DFT results

According to HSE06, the complex formed by a Hf-on-Y substitution and a Ca-on-Y substitution (Hf$_{Y}$–Ca$_{Y}$) in C-type Y$_2$O$_3$ (charge -1, spin 1/2, on the Y site with 6 O at a mean 2.28 Å and the Y site with 6 O at a mean 2.28 Å, about C1 symmetry, nucleus: Y with 6 O at 2.24 to 2.38 Å, 3.79 Å from the atom with the most spin) (remark: hardly checked against measurements for such a metal; the orbital term is left out, and may be large; the isotropic part lacks core polarization) has an isotropic ⁸⁹Y hyperfine coupling a of -21.0 MHz and an axial ⁸⁹Y hyperfine coupling b (A∥ = a + 2b) of -2.64 MHz.